First-principles data

CdSe in P63/mmc, #194 was studied in revPBE+D3(BJ), where its calculated band-gap energy equals 0.00 eV. As measured, CdSe (phase not stated) has a band gap of 1.7 eV (n-type electrode). GeSi3 in P3m1 (-3% biaxial strain in the (0001) plane) was studied in r²SCAN, where its volume equals 19.6 Å3/atom. GaBP2 in R3m was studied in PET-OMAD-S (machine-learned potential) (remark: without LO-TO splitting), where its highest Γ-point phonon frequency equals 707 cm-1. Within EAM (force field), B2 MgAu in Pm-3m, #221 (under uniaxial strain of -1.6% in the [001] direction) is found to have a strain-induced change in total energy of -0.385 meV per atom and a uniaxial stress σ (positive in tension) of 0.389 GPa.